interstitial H in amorphous InGaZnO4 of low density (5.24 g/cm³), 168-atom sample no. 7, Fermi level at the conduction band minimum, against ½H2 by HSE06 (relaxed in HSE06) (remark: a learned potential made the glass; the activation energy is too high, to judge by measurements) -> lowest formation energy plus long-range migration barrier (charge +1) 0.40 eV